Simulation summary

According to DFT-PBEsol, a (110)-oriented CuAg<sub>4</sub>La<sub>5</sub> surface (P4/mmm) (t<sub>film</sub> = 10.4 Å) has a density of states within about 0.2 eV of the Fermi level of 1.105 states/eV per atom.
According to PET-OMat-S (machine-learned potential), a (001)-oriented scheelite VHoO<sub>4</sub> surface (t<sub>film</sub> = 11.1 Å) has a surface energy of 0.64 J/m².
At the DFT-r2SCAN level, GaMn<sub>4</sub>Ti (F-43m) shows a density of states within about 0.4 eV of the Fermi level of 1.175 states/eV per atom.
According to DFT (LDA), Ga<sub>2</sub>Zn<sub>3</sub>Ge<sub>3</sub>N<sub>8</sub> (Cmm2) has a density of states within about 0.4 eV of the Fermi level of 0.041 states/eV per atom.
At the PET-OMat-S (machine-learned potential) level, the (110) surface of TiAuZn2 (F-43m) (11.0 Å film) shows a surface energy of 1.14 J/m².
According to DFT-HSE06, a (101)-oriented AuFe<sub>2</sub>Zr<sub>3</sub> surface (P4/mmm) (t<sub>film</sub> = 8.9 Å) has a computed band gap of 0.00 eV.
According to PET-OMat-S (machine-learned potential), In<sub>2</sub>TaTi<sub>3</sub> (P4/mmm) has a bulk modulus of 103 GPa.
At the MS1 level, a 2D sheet of As<sub>2</sub>Se<sub>3</sub> (P-3m1) (3-layer-thick film) shows an electron affinity of 4.52 eV.
At the DFT-HSE06 level, a (0001)-oriented Cu<sub>3</sub>Si surface (P6<sub>3</sub>/mmc) (t<sub>film</sub> = 6.1 Å) shows a computed band gap of 0.00 eV.
According to DFT-PBEsol, Cd<sub>In</sub> (next to 10 In and 2 Y) in In<sub>7</sub>Y (Fm-3m) (substituted fraction x = 1/28) has a density of states within about 0.4 eV of the Fermi level of 0.472 states/eV per atom.
According to DFT-r2SCAN, NiTiP (Pnma) has a computed band gap of 0.00 eV.
According to PET-MAD-S 1.6 (machine-learned potential), Mg5Rh4Pt (P4/mmm) has a bulk modulus of 114 GPa.